DFT results

Formula & Space group & Case & Method & Remark & Result \\
\hline
RuCu$_{2}$ & Cmcm, #63 & - & HSE06 & - & near-Fermi-level density of states (DOS, window half-width ≈ 0.4 eV) 0.556 states/eV per atom \\
Ta$_{4}$Nb$_{4}$NiPd$_{3}$ & I4mm, #107 & at a pressure of 3 GPa & PBEsol & - & near-Fermi-level density of states (DOS, window half-width ≈ 0.4 eV) 0.765 states/eV per atom \\
Mo2WMn6Pt3 & C2/m & - & SOGGA11 & - & near-Fermi-level density of states (DOS, window half-width ≈ 0.4 eV) 0.992 states/eV per atom; spin polarisation of the electronic states near the Fermi level -15.18 %; maximum local spin moment 0.938 μB \\
W$_{4}$NbMo$_{3}$ & Cm, #8 & - & HSE06 & - & near-Fermi-level density of states (DOS, window half-width ≈ 0.4 eV) 0.354 states/eV per atom; mixing enthalpy with respect to P21/m WMo and P21/m WNb -50.70 meV atom⁻¹ \\
Sc$_{2}$IrCu & Immm, #71 & - & LDA & - & near-Fermi-level density of states (DOS, window half-width ≈ 0.4 eV) 0.623 states/eV per atom \\
Ti3NbV2Bi2 & I4mm & - & PBEsol & - & near-Fermi-level density of states (DOS, window half-width ≈ 0.4 eV) 0.877 states/eV per atom; Voigt–Reuss–Hill shear modulus 47.21 GPa; modulus of elasticity (Hill average) 126.7 GPa; frequency of the highest optical mode at Γ in the computed cell 255.6 cm^-1; mixing enthalpy with respect to P4/mmm Ti$_{2}$VBi and P4/mmm Nb$_{2}$VBi -5.274 meV atom⁻¹; Poisson's ratio (Voigt–Reuss–Hill average) 0.341 \\
Cd$_{3}$HgSb$_{4}$As$_{2}$P$_{2}$ & Cm, #8 & - & HSE06 & - & near-Fermi-level density of states (DOS, window half-width ≈ 0.4 eV) 0.339 states/eV per atom; mixing enthalpy with respect to R3m Cd$_{3}$HgSb$_{4}$As$_{4}$ and R3m Cd$_{3}$HgSb$_{4}$P$_{4}$ 3.694 meV atom⁻¹ \\
trigonal Al₉MoRhW & P312 & - & MS0 & - & near-Fermi-level density of states (DOS, window half-width ≈ 0.4 eV) 0.314 states/eV per atom \\
Y2Ga2Se & C2/m & - & r²SCAN+SOC & - & near-Fermi-level density of states (DOS, window half-width ≈ 0.4 eV) 0.223 states/eV per atom \\
Pt$_{2}$NiPdSi$_{2}$ & P$\bar{4}$m2, #115 & - & mBEEF & - & near-Fermi-level density of states (DOS, window half-width ≈ 0.4 eV) 0.186 states/eV per atom \\
CrFePt2Pd2Cu2 & C222 & - & optPBE-vdW & not the ground state & near-Fermi-level density of states (DOS, window half-width ≈ 0.4 eV) 0.781 states/eV per atom; spin polarisation of the electronic states near the Fermi level 15.46 %; maximum local spin moment 3.152 μB; mixing enthalpy with respect to I$\bar{4}$m2 FePtPdCu and I$\bar{4}$m2 CrPtPdCu 7.066 meV atom⁻¹ \\
WCo$_{3}$AlCu & I4/mmm, #139 & - & WC & - & near-Fermi-level density of states (DOS, window half-width ≈ 0.4 eV) 0.981 states/eV per atom; spin polarisation of the electronic states near the Fermi level -22.93 %; maximum local spin moment 0.667 μB \\